VNb in Pm-3m, on the lattice of VMn; DFT-PBEsol; density of states within about 0.2 eV of the Fermi energy 1.116 states/eV per atom
Cu1 In2 Ni3 in P-6m2; MACE-MPA-0 (machine-learned potential); formation energy from the elements -0.05 eV/atom
Au1 Cu2 in Fd-3m; PET-OMAD-S (machine-learned potential) (remark: without LO-TO splitting); highest optical phonon frequency at Γ 350 cm-1
Al3 N1 P2 in Cmc21; DFT-PBEsol; one-third of the trace of the high-frequency dielectric tensor 8.146; average κL at 300 K 45.73 W m-1 K-1; average lattice thermal conductivity of the isotopically pure crystal at 300 K 45.74 W m-1 K-1; long-wavelength refractive index n∞ averaged over polarisation directions 2.854